DFT results

With PBEsol, we obtain for Fe3SnGe2 in P6/mmm a volume of 14.6 Å³ per atom.

Calculations on the yttrium manganese boride YMnB2 in Pnma with r²SCAN yield a volume of 12.5 Å³ per atom.

Calculations on the (11-26) face of aluminum vanadium oxide Al3VO6 in R32 with r²SCAN+U yield a surface energy of 1.95 J/m².

Calculations on the cesium yttrium nitride CsY36N36 in P4/mmm with r²SCAN+rVV10 yield a net magnetic moment of 0.00 μB per atom.

With r²SCAN, we obtain for Sc3Hf11C13 in R-3m a bulk modulus of 208 GPa.

With HSE06, we obtain for Sr2GeO4 in I4/mmm a calculated least direct gap of 5.06 eV and a calculated band gap with spin-orbit coupling of 4.65 eV.

With r²SCAN, we obtain for the magnesium zinc nitride Mg3ZnN in Pm-3m a net magnetic moment of 0.00 μB per atom.

With revTPSS, we obtain for the osmium gallium silicide Os2Ga5Si in C2/m a volume of 17.2 Å³ per atom.